Calculated properties

α-cristobalite SiO2(101) with 4.9 single silanols per nm², band of the Ru-C stretch of CH bonded to two C and Ru (one mode per cell) at the reacting site before the step O-Ru(C5H5)* + HCOOH → O-Ru(O2CH)* + CpH (earlier: RuCp2 binds at O-H and loses Cp as CpH), 1.6 nm² cell; DFT (PBEsol) (remark: such values missed their lab check in r2SCAN+rVV10; less sure, as it couples to atoms that were held); harm. freq. 463 cm^-1